First-principles data

Calculations on WOCl4 adsorbed on bare Ru(0001) (coverage 0.99 per nm², reacted: split into WOCl3 (on Ru) and Cl (on Ru), 1 W-Cl bond opened) with rev-vdW-DF2 yield a d_min(W_ads-Ru_surf) of 2.45 Å.